formula; symmetry; system; method; remark; result
In5N2PAs2; R3m; +2.4% biaxial strain in the (0001) plane; rVV10; -; electronic density of states near the Fermi level (within about 0.2 eV) 0.091 states/eV per atom
Li4Au; I4/mmm, #139; with the lattice vectors of AuMg4; HSE06; doubtful: it relaxed to a cell whose proportions differ from the given one's by over 8%; electronic density of states near the Fermi level (within about 0.2 eV) 0.321 states/eV per atom
MoAs2; C2/m, #12; with the lattice vectors of TaAs2; LDA; -; electronic density of states near the Fermi level (within about 0.2 eV) 0.417 states/eV per atom
IrHf3Zr2; R-3m, #166; -; HSE06; -; electronic density of states near the Fermi level (within about 0.2 eV) 0.862 states/eV per atom
In2PtAg; P4/mmm; -; HISS+SOC; -; electronic density of states near the Fermi level (within about 0.2 eV) 0.237 states/eV per atom
Zn2GaAl; C2/m; -; PBEsol; -; "electronic density of states near the Fermi level (within about 0.2 eV) 0.312 states/eV per atom; mean carrier speed at the Fermi energy 13.31 10⁵ m/s"
LaZnAl; Imma; -; r2SCAN; -; "electronic density of states near the Fermi level (within about 0.2 eV) 0.544 states/eV per atom; ħω_p (directional average) 4.675 eV; direction-averaged resistivity scaling figure of merit (ρ_0λ) 13.91 10⁻¹⁶ Ω m²"
LuSi; Cmcm, #63; -; MS-B86bl; -; electronic density of states near the Fermi level (within about 0.2 eV) 0.440 states/eV per atom
ScCo3B2; P6/mmm; -; PBEsol; -; electronic density of states near the Fermi level (within about 0.2 eV) 0.511 states/eV per atom
Ga2Ti2La; I4/mmm, #139; -; LAK; -; "electronic density of states near the Fermi level (within about 0.2 eV) 0.746 states/eV per atom; spin polarisation near the Fermi level 8.38 %; largest single-site spin moment (m_max) 0.866 Bohr magnetons"
Al2MoNb3C2; P3m1, #156; -; optB88-vdW; -; electronic density of states near the Fermi level (within about 0.2 eV) 0.395 states/eV per atom
InEr3O; Pm-3m, #221; with the lattice vectors of Sc3InO; WC; doubtful: differences from other cells or methods may come from unequal k-meshes, smearings or other settings; "electronic density of states near the Fermi level (within about 0.2 eV) 8.275 states/eV per atom; spin polarisation near the Fermi level -96.75 %"